Calculated properties

Formula, Space group, Case, Theory, DD-RSH-CAM depth of the defect's deepest level from the nearer band edge [eV], DD-RSH-CAM donor ionisation energy E_CBM − ED of the anion vacancy [eV]
ZnMg3O4, Cm, O vacancy, the study of a defect in DD-RSH-CAM (with r2SCAN's lattice and size correction), 2.57, 2.42